Simulation summary

compound; case; functional; remark; result
OBO on the (0001) surface of ruthenium; -; r²SCAN+rVV10//rev-vdW-DF2; the same calculation in rev-vdW-DF2 missed its lab check; formation energy relative to H2O(g), BH3(g) and H2(g) -2.99 eV
reaction Ni(acac)2* → Ni(CH3C(O)CC(CH3)O)(acac)* + H* on Al/Ni-terminated NiAl(110) precovered with 1.8 acac per nm²; 1.64 nm² cell, acac: acetylacetonate; harmonic transition-state theory on r²SCAN+rVV10//rev-vdW-DF2; "the same calculation in rev-vdW-DF2 missed its lab check on clean surfaces' barriers; may be too fast, as any rise to the separated fragments isn't counted"; "log10 of the forward rate constant in s⁻¹ at 200 °C 0.4; log10 of the forward rate constant in s⁻¹ at 300 °C 2.6; log10 of the forward rate constant in s⁻¹ at 400 °C 4.2; log₁₀ of the reaction probability per gas-surface collision at 300 °C, without blocking by the layer 0.0"